{"compound": "a-Al2O3/a-InGa3Zn2O8 stack", "system": "Sn on Ga's site with added H (charge +2; 0.6 Å into the amorphous InGa3Zn2O8 from the interface; nearest its centre are O at 0.9 Å, Sn at 1.3 Å and H at 1.3 Å) in a stack", "method": "PBEsol on HSE06 geometries", "remark": "atoms' shifts narrowly missed their lab check; one small model of the interface; includes a wider rearrangement of the stack; an unsure alignment", "initial-state Al 2p XPS shift produced by the defect at a single atomic site 3.1 Å from its center [eV]": 0.19, "initial-state O 1s XPS shift produced by the defect at a single atomic site 3.2 Å from its center [eV]": 1.13, "initial-state O 1s XPS shift produced by the defect at a single atomic site 3.3 Å from its center [eV]": 0.21, "initial-state O 1s XPS shift produced by the defect at a single atomic site 3.5 Å from its center [eV]": 0.36, "initial-state Al 2p XPS shift produced by the defect at a single atomic site 3.6 Å from its center [eV]": 0.38, "initial-state O 1s XPS shift produced by the defect at a single atomic site 3.7 Å from its center [eV]": 0.20}
{"compound": "a-Al2O3/a-InGaZn4O7 stack", "system": "Zn on Al's site (charge -1; 5.2 Å into the amorphous Al2O3 from the interface; nearest its centre are Zn at 0.0 Å, O at 1.9 Å and O at 1.9 Å) in a stack", "method": "PBEsol on HSE06 geometries", "remark": "atoms' shifts narrowly missed their lab check; one small model of the interface", "initial-state contribution to the defect-induced Al 2p binding-energy shift ΔEB of an individual atom 3.2 Å from the defect center (algebraically lower of 2 distinct shifts at that distance) [eV]": -0.58, "defect-induced Al 2p XPS binding energy shift in the initial-state approximation for the one atom of the higher-valued of 2 types located 3.2 Å from the center of the defect [eV]": -0.49, "initial-state O 1s XPS shift produced by the defect at a single atomic site 3.3 Å from its center [eV]": -0.35, "initial-state O 1s XPS shift produced by the defect at a single atomic site 3.4 Å from its center [eV]": -0.30, "initial-state Al 2p XPS shift produced by the defect at a single atomic site 3.4 Å from its center [eV]": -0.32, "initial-state Al 2p XPS shift produced by the defect at a single atomic site 3.5 Å from its center [eV]": -0.32}